Calculated properties

At the WC level, MnSeO4 (Cmcm) (spins ferromagnetic) shows a calculated E_gap of 0.38 eV. According to r²SCAN, ordered GaP₀.₆₂₅As₀.₃₇₅ (Pm) has a calculated E_gap of 1.25 eV. According to HSE06@PBE, ordered Cd₀.₅Mg₀.₅CS₃ (R3̄) (-0.5% isotropic strain within the (0001) plane) has a calculated E_gap of 1.75 eV. According to GLLB-SC, ordered PbS₀.₂₅Se₀.₅Te₀.₂₅ (C2/m) (uniaxial [010] strain of -1%) has a calculated E_gap of 0.88 eV. When unstrained SiO2 (phase not stated) is measured, the band gap is 9.0 eV (300 K). According to GGA-PBEsol, α-cristobalite SiO2 (P43212) (-2% uniaxial strain along [110]) has a calculated E_gap of 5.55 eV. At the HSE06@PBE level, a sheet of PbSnS2 (+1.5% biaxial strain in its plane) shows a calculated E_gap of 2.04 eV. At the PBE+D3(BJ) level, InLiP2O6 (C2) shows a calculated E_gap of 1.93 eV. According to HSE, ordered Sc₀.₅Al₀.₅N (P3m1) has a calculated E_gap of 4.39 eV.